Simulation summary

LAK on r2SCAN geometries gives an O vacancy (charge +1; the missing O was bonded to 3 In; nearest metals In at 2.1 Å, In at 2.2 Å, In at 2.3 Å, Zn at 2.9 Å and Ga at 3.4 Å) in InGaZnO<sub>4</sub> quenched into the amorphous state at 3 K ps⁻¹ (remark: not checked against measurements; a learned potential made the glass; this form is never the stable one in HSE06) an overall ESR hyperfine broadening from In, Ga and H nuclei (standard deviation σ) of 267.3 mT, a standard deviation of the full EPR spectrum due to In, Ga and H hyperfine splittings excluding the largest-contributing nucleus of 70.1 mT and an effective fraction of the ~170-atom cell over which the spin is delocalised (participation ratio) of 0.067.